DFT results

## Fe<sub>2</sub>Co<sub>2</sub>Al<sub>7</sub> (C2/m)
HSE03 results
electronic DOS in a window of about ±0.4 eV centered on the Fermi energy: 0.177 states/eV per atom
spin polarisation near the Fermi level: 6.00 %
maximum spin magnetic moment on a single atom: 2.361 μB

## Hf<sub>2</sub>PtNiSi<sub>2</sub> (R3m)
GGA-PBEsol results
elastic modulus C<sub>13</sub>: 110.6 GPa
elastic modulus C<sub>33</sub>: 288.7 GPa
elastic modulus C<sub>44</sub>: 76.70 GPa
Poisson's ratio from the Hill-averaged bulk and shear moduli: 0.300
longitudinal sound speed in the polycrystalline material: 5.018 km/s
transverse elastic wave velocity in the polycrystal: 2.683 km/s

## RuPt<sub>2</sub>Al<sub>4</sub>(10-11) surface (R-3m), 10.8 Å film
HSE results
electronic DOS in a window of about ±0.2 eV centered on the Fermi energy: 0.314 states/eV per atom

## Cs<sub>3</sub>Rb<sub>2</sub>CuSb<sub>2</sub>(10-10) surface (R-3m), 9.0 Å film
GGA-PBEsol results
remark: doubtful: the cells may differ in a second way, such as a distortion that only some of them made, so their differences needn't come from the stated change
E<sub>surf</sub>: 0.30 J m-2

## Rh2WO6 (P42/mnm), (001) surface, 13.5 Å film
r2SCAN+SOC results
CBM depth below vacuum: 4.25 eV

## Sr<sub>4</sub>Ca<sub>4</sub>La<sub>8</sub>In<sub>15</sub>Sn (R3m)
GAM results
electronic DOS in a window of about ±0.4 eV centered on the Fermi energy: 0.850 states/eV per atom

## KBaSb (P6<sub>3</sub>/mmc)
GGA-PBEsol results
Voigt–Reuss–Hill shear modulus: 14.46 GPa
modulus of elasticity (Hill average): 36.37 GPa
elastic modulus C<sub>11</sub>: 45.66 GPa
elastic modulus C<sub>12</sub>: 24.81 GPa
elastic modulus C<sub>13</sub>: 9.23 GPa

## HfTiPd<sub>4</sub>Al<sub>2</sub>(11-20) surface (P-6m2), 10.6 Å film
r²SCAN results
nearest-neighbor distance averaged over all atoms: 2.563 Å
film thickness (nucleus to nucleus): 8.519 Å
smallest interatomic separation: 2.491 Å